Computed values

strontium gallium niobium oxide (Sr2GaNbO6) (#87) | HSE | formation energy -2.79 eV/atom
lithium strontium palladium hydride (LiSr2PdH5) (#47) | r2SCAN+rVV10 | formation energy -0.59 eV/atom
cadmium titanium tin oxide (Cd5Ti7SnO20) (#1) | r²SCAN | formation energy -2.53 eV/atom
Sc2TcZn (P4/mmm) | r²SCAN | formation energy -0.33 eV/atom
magnesium manganese iodide (MgMnI4) (#166) | r2SCAN+rVV10 | formation energy -1.02 eV/atom
silver iodide (AgI3) (#5) | r2SCAN+rVV10 | formation energy -0.12 eV/atom
LaY2PdAg2 intermetallic (#123) | r²SCAN | formation energy -0.48 eV/atom
magnesium iridium germanide (Mg2Ir3Ge) (#166) | GGA-PBEsol | formation energy -0.31 eV/atom
TlICl2 (#166) | r2SCAN+rVV10 | formation energy -0.74 eV/atom
Au2Sb4Te3 (#164) | GGA-PBEsol | formation energy -0.05 eV/atom
Li2ReRu2Rh3 intermetallic (#156) | r²SCAN | formation energy -0.08 eV/atom
stibioclaudetite (SbAsO3) (P21/c) | HSE06+D3 | formation energy -1.26 eV/atom